{"formula": "reconstructed hydroxylated tetragonal SrTiO₃(001), SrO-terminated, with OH bridging two Sr and lattice OH, after adsorbing 1.7 HF per nm²", "case": "cell area 1.21 nm²", "xc": "r2SCAN+rVV10", "⟨q_Bader⟩, added F, CN_Sr = 2 [e]": -0.84, "mean F-Sr bond distance for added F coordinated to 2 Sr [Å]": 2.443}
{"formula": "initially clean Ir(100) after adsorption of 13.6 Cl atoms per nm²", "case": "cell area 1.18 nm²", "xc": "r2SCAN+rVV10", "remark": "a rebuilt layer, which a real surface needn't reach", "⟨q_Bader⟩, added Cl, CN_Ir = 2 [e]": -0.33, "mean Cl-Ir bond distance for added Cl coordinated to 2 Ir [Å]": 2.391}
{"formula": "initially clean Al(100) after adsorption of 9.4 I atoms per nm²", "case": "cell area 1.27 nm²", "xc": "r2SCAN+rVV10", "remark": "a rebuilt layer, which a real surface needn't reach", "⟨q_Bader⟩, added I, CN_Al = 2 [e]": -0.74, "mean I-Al bond distance for added I coordinated to 2 Al [Å]": 2.728}
{"formula": "fluorinated rutile TiO₂(110) (reconstructed, terminal and bridging F) with 2.6 O per nm² each replaced by 2 F", "case": "cell area 1.15 nm²", "xc": "r2SCAN+rVV10", "remark": "a rebuilt layer, which a real surface needn't reach; sensitive to the slab's thickness", "mean atoms-in-molecules (AIM) charge on added F attached to 2 Ti and sitting more than 0.6 Å below the highest of them [e]": -0.72, "average F-Ti bond length for added F bonded to 2 Ti (at least one of them more than 0.6 Å above the F) [Å]": 2.011}
{"formula": "Si(111)-(2×2) adatom/rest-atom model + 3.9 HBr/nm² (adsorbed on the bare surface)", "case": "cell area 1.53 nm²", "xc": "r2SCAN+rVV10", "remark": "a rebuilt layer, which a real surface needn't reach", "⟨q_Bader⟩, added Br, CN_Si = 1 [e]": -0.69, "mean Br-Si bond distance for added Br coordinated to 1 Si [Å]": 2.249}
{"formula": "initially clean Ag(111) after adsorption of 13.9 O atoms per nm²", "case": "cell area 0.86 nm²", "xc": "r2SCAN+rVV10", "remark": "a rebuilt layer, which a real surface needn't reach", "⟨q_Bader⟩, added O, CN_Ag = 4 [e]": -0.99, "mean O-Ag bond distance for added O coordinated to 4 Ag [Å]": 2.171}
{"formula": "initially bare Au(100), after adsorbing 8.9 Cl per nm²", "case": "1.34 nm² cell", "xc": "r2SCAN+rVV10", "remark": "a rebuilt layer, which a real surface needn't reach", "⟨q_Bader⟩, added Cl, CN_Au = 2 [e]": -0.35, "mean Cl-Au bond distance for added Cl coordinated to 2 Au [Å]": 2.454}
{"formula": "hydroxylated α-Al2O3(1-102), with 4.1 terminal OH and 4.1 bridging OH per nm², after adsorbing 1.6 HCl per nm²", "case": "cell area 1.22 nm²", "xc": "r2SCAN+rVV10", "remark": "the starting surface has a lower form", "⟨q_Bader⟩, added Cl, CN_Al = 1 [e]": -0.81, "mean Cl-Al bond distance for added Cl coordinated to 1 Al [Å]": 2.292}